Calculated properties

- YAuO2 [P63/mmc], +3% equibiaxial strain in (0001), other strain components zero: DFT-PBE total (electronic + ionic) dielectric constant 14.3
- rock-salt CaS [Fm-3m]: DFT (LDA) total (electronic + ionic) dielectric constant 11.4 [measured: static permittivity = 9.3]
- CaMgAsI [Pmm2]: DFT-PBEsol total (electronic + ionic) dielectric constant 10.0
- ScAgCl4 [P2/m]: PBE+D3(BJ) total (electronic + ionic) dielectric constant 8.6
- In2YAlN4 [Pm]: DFT-PBEsol (remark: doubtful) total (electronic + ionic) dielectric constant 13.2
- RbMgF3 [Pm-3m], on the lattice of CsMgF3: DFT-PBE total (electronic + ionic) dielectric constant 9.1
- wurtzite ZnTe [P63mc]: DFT-PBE (remark: doubtful) total (electronic + ionic) dielectric constant 11.6 [measured: ZnTe (zincblende, F-43m): static permittivity = 10.1 (single crystal, clamped)]
- GaAlO3 [R3c]: DFT-PBE total (electronic + ionic) dielectric constant 13.4
- ZrO2 [P42/nmc], -2% uniaxial strain along [110]: DFT-PBEsol total (electronic + ionic) dielectric constant 43.5 [measured: unstrained ZrO2 (tetragonal, P42/nmc): static permittivity = 26 (ceramic, 298 K, at 100 kHz)]
- GeSnO4 [P-421m]: DFT-PBEsol (remark: doubtful) total (electronic + ionic) dielectric constant 14.5
- K5RbS6 [Amm2], -4.5% biaxial strain in the (100) plane: DFT-PBE total (electronic + ionic) dielectric constant 5.6
- O3-NaScO2, (0001) plane strained biaxially by +3%: DFT-PBEsol total (electronic + ionic) dielectric constant 20.2
- CdBe3SSe3 [R3m]: DFT (LDA) total (electronic + ionic) dielectric constant 8.8
- monoclinic HfO2 [P21/c]: DFT-PBEsol total (electronic + ionic) dielectric constant 17.5 [measured: static permittivity = 17 (monoclinic)]
- CsBa2AsBr2 [P-6m2], (0001) plane strained biaxially by +1.5%: DFT-r2SCAN total (electronic + ionic) dielectric constant 11.0
- wurtzite CdS [P63mc], +2.4% biaxial strain in the (11-20) plane, other dimensions held: DFT-PBEsol (remark: doubtful) total (electronic + ionic) dielectric constant 10.4 [measured: unstrained CdS (P63mc): static permittivity = 8.9 (300 K)]
- GaAlN2 [P3m1], +2% biaxial strain in the (0001) plane, other dimensions held: DFT-PBE total (electronic + ionic) dielectric constant 10.4
- 4H-ZnSe, (0001) plane strained biaxially by +1.2%: DFT-PBEsol (remark: doubtful) total (electronic + ionic) dielectric constant 10.4 [measured: unstrained ZnSe (F-43m): static permittivity = 8.8 (extrapolated to 0 K, capacitance)]
- 4H-SiC, (0001) plane strained biaxially by +3%: DFT-PBEsol total (electronic + ionic) dielectric constant 10.9 [measured: unstrained SiC (4H, P63mc): static permittivity = 9.7 (300 K)]
- B2 KI: DFT-PBEsol total (electronic + ionic) dielectric constant 9.3 [measured: KI (cubic, Fm-3m): static permittivity = 4.94 (at 2 MHz)]
- MgZnO2 [P3m1]: DFT (LDA) total (electronic + ionic) dielectric constant 7.2
- K2NaAlF6 [Fm-3m], -0.75% biaxial strain in the (111) plane: DFT-PBE total (electronic + ionic) dielectric constant 7.1
- PbFCl-type YOCl: DFT-PBEsol total (electronic + ionic) dielectric constant 16.8
- chalcopyrite ZnSiAs2: DFT-PBE (remark: doubtful) total (electronic + ionic) dielectric constant 15.1